| compound | space group | system | method | remark | isotropic component of the aluminum-27 hyperfine interaction [MHz] | axial part b of the aluminum-27 hyperfine interaction (A∥ = A_iso + 2b) [MHz] |
|---|---|---|---|---|---|---|
| α-Al2O3 | R-3c | Cl on O's site next to a vacancy of Al, charge -1, spin 1/2, about C1 symmetry, nucleus: Al with 6 O at 1.82 to 1.99 Å, 1.93 Å from the atom with the most spin | PBEsol on HSE06 geometries | the isotropic part lacks core polarization | -15.7 | 0.62 |
| wurtzite AlN | - | B on the Al site next to a vacancy on the Al sublattice, charge -2, spin 1/2, about C1 symmetry, nucleus: Al with 4 N at 1.87 to 1.92 Å, 4.29 Å from the atom with the most spin | DD-PBE0 on HSE06 geometries | the isotropic part lacks core polarization | 15.7 | 2.55 |
| anatase TiO2 | No. 141 | Al on the Ti site, charge 0, spin 1/2, about Cs symmetry, nucleus: Al with 6 O at 1.85 to 1.94 Å, part of the defect, 1.94 Å from the atom with the most spin | DD-PBE0 on HSE06 geometries | a lower, rearranged state exists; the isotropic part lacks core polarization | -16.7 | 1.08 |
| β-Ga2O3 | - | Al on the Ga site next to the O self-interstitial, charge +1, spin 1/2, on the Ga site with 6 O at a mean 2.00 Å, about C1 symmetry, nucleus: Al with 6 O at 1.84 to 1.98 Å, part of the defect, 1.91 Å from the atom with the most spin | PBEsol on HSE06 geometries | the isotropic part lacks core polarization | -3.90 | 1.47 |
| rutile GeO2 | - | Al on the Ge site, charge 0, spin 1/2, about Cs symmetry, nucleus: Al with 6 O at 1.83 to 1.97 Å, part of the defect, 1.97 Å from the atom with the most spin | HSE06 | the isotropic part lacks core polarization | -14.2 | 0.94 |
| α-quartz SiO2 | P3221 | Al on Si's site next to B on Si's site, charge -1, spin 1/2, about C1 symmetry, nucleus: Al with 4 O at 1.70 to 1.84 Å, part of the defect, 1.84 Å from the atom with the most spin | DD-PBE0 on HSE06 geometries | HSE06, which gave the structure, may spread the hole too far; the isotropic part lacks core polarization | -25.6 | 1.08 |
| InGaZnO4 (indium gallium zinc oxide) | No. 10 | Al on the Zn site next to a vacancy on the In sublattice, Ga and Zn ordered in rows, charge -1, spin 1/2, on the In site with 6 O at a mean 2.19 Å, about Cs symmetry, nucleus: Al with 4 O at 1.75 to 1.84 Å, part of the defect, 5.74 Å from the atom with the most spin | PBEsol on HSE06 geometries | the isotropic part lacks core polarization | -0.14 | 0.08 |
| diamond cubic Si | Fd-3m | Al on Si's site next to interstitial O, charge 0, spin 1/2, about Cs symmetry, nucleus: Al with 1 O at 1.69 Å and 3 Si at 2.39 to 2.55 Å, part of the defect, 2.55 Å from the atom with the most spin | DD-PBE0 on HSE06 geometries | this charge is never the stable one; probably depends on the cell's size; sensitive to the k-mesh; the isotropic part lacks core polarization | -7.05 | 13.3 |